With r2SCAN, we obtain for a sheet of VSnS4 a DOS within ~0.2 eV of E$_F$ of 0.345 states/eV per atom, a spin polarization near the Fermi level of 80.83 % and a maximum local spin moment of 1.008 Bohr magnetons.